Computed values

Crystal & Space group & Theory & Shortest Ta–X distance (X in the first shell) [angstrom] & First-shell Ta bond distance (max.) [angstrom] \\
\hline
YTaO4 & C2/m & PBE & 1.845 & 2.273 \\
TiNb2TaO8 & Pm & r2SCAN & 1.993 & 2.023 \\